First-principles data

formula & space group & case & method & remark & result \\
\hline
RuAl & Pm-3m & 0.2 at.% excess Ru & r²SCAN + transition-state theory with r²SCAN vibrations & this method missed its lab check on diffusion in compounds; uses lower magnetic states in which it wasn't relaxed; a lower path may exist & Arrhenius activation energy of the Ru net-transport diffusion coefficient (not the tracer one) at 300 °C 4.08 eV; log₁₀ of the Ru diffusivity for net mass transport (not the tracer diffusivity) in cm²/s at 100 °C -54.9; log₁₀ of the Ru diffusivity for net mass transport (not the tracer diffusivity) in cm²/s at 300 °C -35.7; log₁₀ of the Ru diffusivity for net mass transport (not the tracer diffusivity) in cm²/s at 400 °C -30.4; pre-exponential factor of the net-transport (not tracer) diffusion coefficient of Ru 1 cm²/s; activation volume describing the pressure dependence of the net-transport, non-tracer diffusivity of Ru 1.21 atomic volumes \\
tetragonal Al$_{3}$Ru$_{2}$ & #139 & off-stoichiometric, +0.2 at.% Ru & PBEsol + transition-state theory with r²SCAN vibrations & the same calculation in r2SCAN missed its lab check on diffusion in compounds; uses lower magnetic states in which it wasn't relaxed; a lower path may exist & activation energy for net-transport (non-tracer) diffusion of Ru in the basal plane at 300 °C 1.92 eV; log10 of the mass-transport (not tracer) diffusion coefficient of Ru in cm²/s at 100 °C in the basal plane -30.2; log10 of the mass-transport (not tracer) diffusion coefficient of Ru in cm²/s at 300 °C in the basal plane -21.2; log10 of the mass-transport (not tracer) diffusion coefficient of Ru in cm²/s at 400 °C in the basal plane -18.7 \\
cubic RuSi & #221 & off-stoichiometric, +0.2 at.% Ru & PBEsol + transition-state theory with r²SCAN vibrations & the same calculation in r2SCAN missed its lab check on diffusion in compounds; a lower path may exist & Arrhenius activation energy of the Ru net-transport diffusion coefficient (not the tracer one) at 300 °C 4.31 eV; log₁₀ of the Ru diffusivity for net mass transport (not the tracer diffusivity) in cm²/s at 100 °C -57.2; log₁₀ of the Ru diffusivity for net mass transport (not the tracer diffusivity) in cm²/s at 300 °C -36.9; log₁₀ of the Ru diffusivity for net mass transport (not the tracer diffusivity) in cm²/s at 400 °C -31.3 \\